First-principles data

compound; symmetry; system; functional; remark; result
W; Im-3m; free-standing 0.46 nm thick (111) film, 5 atomic layers; r²SCAN; -; N(EF) 0.533 states/(eV atom)
amorphous In-Ga-Zn oxide (In:Ga:Zn = 2:1:1); -; "Zn atom (bonded to 4 O; 2.95 Å from the defect) at an O vacancy holding one H (charge +1; as H on metal; the missing O was bonded to 2 In, 1 Ga and 1 Zn; nearest metals In at 2.1 Å, Zn at 2.2 Å, In at 2.2 Å, Ga at 2.5 Å and Zn at 3.0 Å)"; r²SCAN; "not checked against measurements; a learned potential made the glass; without the cell's charged background, about 0.2 eV higher per unit of positive charge; with the core hole its sign may differ"; "initial-state chemical shift of the Zn 1s binding energy from its mean in the defect-free film 0.43 eV; initial-state Zn 1s core-level shift (CLS) from the same atom's binding energy in the pristine structure 0.04 eV"
gaseous S2⁻; -; doublet, anion of: disulfur; ωB97X-D3(BJ); -; d(S–S) 1.987 angstrom
gas-phase reaction AlCpMe2 → AlCpMe + Me; -; -; ωB97M(2)//PBE0-D3(BJ); not checked against measurements; bond strength as the dissociation enthalpy at T = 298 K 328.5 kJ/mol
a-In–Ga–Zn–O with cation ratio In:Ga:Zn = 4:2:3; -; "O atom (bonded to 1 In, 2 Ga and 1 Zn; 2.73 Å from the defect) at an O vacancy holding one H (charge -1; as H on metal; the missing O was bonded to 2 In and 1 Ga; nearest metals In at 1.9 Å, In at 2.1 Å, Ga at 2.9 Å, In at 3.1 Å and Ga at 3.2 Å)"; LAK on r²SCAN geometries; "such values missed their lab check; a learned potential made the glass; it may ionize in a larger cell; metals trap two of the electrons, and in HSE06 such forms are almost never as stable as charge +1; includes a lasting rearrangement of the glass"; nuclear quadrupole coupling constant C_Q of ¹⁷O -3.01 MHz
bare W(110) surface versus an amorphous Si3N4 surface with 4.3 NH2 per nm² and 4.3 NH per nm²; -; "initial uptake of HfCl4 after the inhibitor butyl(dimethylamino)dimethylsilane (100 Pa; a full layer wherever it stays), precursor at 10 Pa"; transition-state theory on optB88-vdW//r²SCAN+rVV10 (no better than guessing on published processes); "r2SCAN+rVV10 missed its lab check on sticking probabilities; first steps on ideal surfaces, not a film's selectivity; one patch of a glass that a learned potential made; the limits are for a further step that takes 1 s or no time; the slab has a lower form; this approach missed its lab check on selectivity; uptake on Si3N4 may be too high; uptake on W(110) is rough"; "lower estimate of log10 of the relative uptake rate, W(110) vs. Si3N4, at T = 150 °C -2.4; lower estimate of log10 of the relative uptake rate, W(110) vs. Si3N4, at T = 250 °C -5.3; lower estimate of log10 of the relative uptake rate, W(110) vs. Si3N4, at T = 350 °C -7.3; upper limit of the log10 uptake-rate ratio W(110)/Si3N4 at 150 °C 0.0; upper limit of the log10 uptake-rate ratio W(110)/Si3N4 at 250 °C 0.0; upper limit of the log10 uptake-rate ratio W(110)/Si3N4 at 350 °C -0.1"
a-In–Ga–Zn–O with cation ratio In:Ga:Zn = 5:1:3; -; "In atom (bonded to 5 O; to 6 O without the defect; 2.42 Å from the defect) at an O vacancy (charge 0; the missing O was bonded to 2 In and 2 Zn; nearest metals Zn at 1.7 Å, Zn at 1.8 Å, In at 2.4 Å, In at 2.7 Å and Zn at 2.7 Å)"; r²SCAN; "such values missed their lab check, which had only other elements; a learned potential made the glass"; "quadrupole coupling constant C_Q of ¹¹⁵In 234 MHz; asymmetry parameter of the nuclear quadrupole interaction 0.54"
the reaction MoO2Br* → MoO2* + Br* on Mo(321); -; -; rev-vdW-DF2; this method missed its lab check; intrinsic activation energy of the surface step, from the adsorbed reactant 0.08 eV